Rb₄TlLa₃S₈ (R-3m, no. 166) by r2SCAN+SOC => spin splitting of the valence band 0.00 meV, valence-band spin-splitting constant 0.00 eV Å, conduction-electron spin splitting 0.00 meV, spin-splitting coefficient α for conduction electrons 0.00 eV Å
RaCeN₂ (P6₃/mmc, no. 194) by r2SCAN+SOC => spin splitting of the valence band 0.00 meV, valence-band spin-splitting constant 0.00 eV Å, conduction-electron spin splitting 0.00 meV, spin-splitting coefficient α for conduction electrons 0.00 eV Å
CdGa₄Sb₄S (R3m, no. 160) by r2SCAN+SOC => spin splitting of the valence band 0.00 meV, conduction-electron spin splitting 1 meV, spin-splitting coefficient α for conduction electrons 0.29 eV Å
Cs₂ZnSiS₄ (Fddd, no. 70) by r2SCAN+SOC => spin splitting of the valence band 0.00 meV, valence-band spin-splitting constant 0.00 eV Å, conduction-electron spin splitting 0.00 meV, spin-splitting coefficient α for conduction electrons 0.00 eV Å
K3LuSi2O7 (P63/mmc) by r2SCAN+SOC => spin splitting of the valence band 0.00 meV, valence-band spin-splitting constant 0.00 eV Å, conduction-electron spin splitting 0.00 meV, spin-splitting coefficient α for conduction electrons 0.00 eV Å
GaSnF₅ (Immm, no. 71) by r2SCAN+SOC => spin splitting of the valence band 0.00 meV, valence-band spin-splitting constant 0.00 eV Å, conduction-electron spin splitting 0.00 meV, spin-splitting coefficient α for conduction electrons 0.00 eV Å
CsPCl₆ (R-3m, no. 166) by r2SCAN+SOC => spin splitting of the valence band 0.00 meV, valence-band spin-splitting constant 0.00 eV Å, conduction-electron spin splitting 0.00 meV, spin-splitting coefficient α for conduction electrons 0.00 eV Å
CaBeAsF (P4/nmm, no. 129) by r2SCAN+SOC => spin splitting of the valence band 0.00 meV, valence-band spin-splitting constant 0.00 eV Å, conduction-electron spin splitting 0.00 meV, spin-splitting coefficient α for conduction electrons 0.00 eV Å
Ba2CdTe2F2 (P-4m2) by r2SCAN+SOC => spin splitting of the valence band 0.00 meV, valence-band spin-splitting constant 0.13 eV Å, conduction-electron spin splitting 8 meV, spin-splitting coefficient α for conduction electrons 0.26 eV Å
AgInSnSe₃ (Cmcm, no. 63) by r2SCAN+SOC => spin splitting of the valence band 0.00 meV, valence-band spin-splitting constant 0.00 eV Å, conduction-electron spin splitting 0.00 meV, spin-splitting coefficient α for conduction electrons 0.00 eV Å
Cu₂ZrS₃ (P2₁/m, no. 11) by r2SCAN+SOC => spin splitting of the valence band 0.00 meV, valence-band spin-splitting constant 0.00 eV Å, conduction-electron spin splitting 0.00 meV, spin-splitting coefficient α for conduction electrons 0.00 eV Å
C₁₅H₂₁Br₃ (R3, no. 146) by r2SCAN+SOC => spin splitting of the valence band 5 meV, valence-band spin-splitting constant 0.07 eV Å, conduction-electron spin splitting 0.00 meV, spin-splitting coefficient α for conduction electrons 0.10 eV Å